DFT results

orthorhombic Al₄GaInP₆ (space group C222, no. 21), uniaxially strained by +0.75% along [010] by DFT-PBEsol => orientationally averaged effective hole mass (harmonic average) 0.292 m_0, strain energy Es 0.279 meV/atom, uniaxial tensile stress (negative in compression) 0.593 GPa